orthorhombic Sb2S3, Cr atom occupying a Sb lattice site, Wyckoff position 4c at (0.35, 0.25, 0.97), growth conditions giving the defect its lowest formation energy by r²SCAN+rVV10 with HSE06 band edges → defect formation energy E^f for a mid-gap Fermi level 0.86 eV
sodium hafnium fluoride Na5Hf2F13 (space group C2/m), O atom occupying a F lattice site, Wyckoff position 2d (0, 0.5, 0.5), growth conditions most favorable for the defect by r²SCAN with HSE06 band edges → defect formation energy E^f for a mid-gap Fermi level 1.15 eV
hafnium zirconium oxide HfZr3O8 (space group I-42m), Cr atom occupying a Hf lattice site, at the chemical potential limit most favorable to the defect by r²SCAN with HSE06 band edges → defect formation energy E^f for a mid-gap Fermi level 0.76 eV
russellite Bi2WO6, Pb atom occupying a Bi lattice site, Wyckoff position 4a at (0.02, 0.08, 0), chemical potentials most favourable to the defect by r²SCAN with HSE06 band edges → defect formation energy E^f for a mid-gap Fermi level 0.51 eV
Hf3ZrO8 (space group I-42m), Hf vacancy, site 4d at 0 0.5 0.25, in the growth that favours it most by r²SCAN with HSE06 band edges (remark: From another starting structure this defect rearranged the whole cell, so a lower form exists, its energies are upper limits, and its levels may be wrong) → defect formation energy E^f for a mid-gap Fermi level 0.56 eV
rubidium indium sulfide RbIn5S8 (space group C2/m), Mn atom occupying an In lattice site, 4i site at (0.15, 0, 0.42), under the growth conditions most favorable for the defect by r²SCAN with HSE06 band edges → defect formation energy E^f for a mid-gap Fermi level 0.57 eV
LaGaOS2 (space group Pbcm), O on S's site, site 4d at 0.34 0.51 0.25, in the growth that favours it most by r²SCAN with HSE06 band edges → defect formation energy E^f for a mid-gap Fermi level 1.08 eV
strontium calcium arsenide SrCa8As6 (space group R-3), interstitial Sr, at the chemical potential limit most favorable to the defect by r²SCAN+rVV10 with HSE06 band edges (remark: further charges may be stable) → defect formation energy E^f for a mid-gap Fermi level 0.73 eV
BaZnAsF (space group P4/nmm), K on Ba's site, in the growth that favours it most by r²SCAN with HSE06 band edges → defect formation energy E^f for a mid-gap Fermi level 0.07 eV
barium zirconium nitride BaZrN2 (space group P4/nmm), interstitial H, at the chemical potential limit most favorable to the defect by r²SCAN with HSE06 band edges → defect formation energy E^f for a mid-gap Fermi level 0.10 eV
Ba2MgBiSb (space group Cmc21), Bi on Sb's site, in the growth that favours it most by r²SCAN+rVV10 with HSE06 band edges → defect formation energy E^f for a mid-gap Fermi level -0.01 eV
hafnium zirconium oxide HfZrO4 (space group P21), N atom occupying an O lattice site, Wyckoff position 2a at (0.43, 0.14, 0.37), chemical potentials most favourable to the defect by r²SCAN with HSE06 band edges (remark: further charges may be stable) → defect formation energy E^f for a mid-gap Fermi level 1.56 eV
tetragonal LaOF (space group P4/nmm), F on O's site, in the growth that favours it most by r²SCAN with HSE06 band edges (remark: further charges may be stable) → defect formation energy E^f for a mid-gap Fermi level -1.50 eV
Ba2ZnN2 (space group I4/mmm), interstitial H, in the growth that favours it most by r²SCAN with HSE06 band edges → defect formation energy E^f for a mid-gap Fermi level 0.14 eV
La4Zr3O12 (space group P1), Ni on Zr's site, site 1a at 0.84 0.7 0.46, in the growth that favours it most by r²SCAN with HSE06 band edges → defect formation energy E^f for a mid-gap Fermi level 0.68 eV
Ba3Nb2O2(PO4)4 (space group P-1), F atom occupying an O lattice site, 2i site at (0.23, 0.57, 0.6), under the growth conditions most favorable for the defect by r²SCAN with HSE06 band edges (remark: further charges may be stable) → defect formation energy E^f for a mid-gap Fermi level -0.67 eV